## Ga3Ir2La2 in C2/m, #12
r2SCAN results
field gradient Vzz (La): -17.9 ×10²¹ V/m²
field gradient's asymmetry (La): 0.56
quadrupole coupling size (La): 89.0 MHz
highest NQR line (La): 18.4 MHz

## MnNi9Sn2 in P4/mmm, #123
r2SCAN results
sizes of spin moments (with spin-orbit coupling, Mn): 3.59 μB
net spin moment (with spin-orbit coupling): 6.65 μB per formula unit

## AgMg5Pt6 in Immm, #71
r2SCAN results
interband ε2 (3 eV): 11
interband ε2 (5 eV): 5.3

## C24H38N2O4 in P-1, #2
r2SCAN+rVV10 shifted to the HSE06 gap results
refractive index at 589 nm (at 43° from b): 1.54
refractive index at 589 nm (at 55° from c): 1.76
refractive index at 589 nm (at 32° from a): 1.90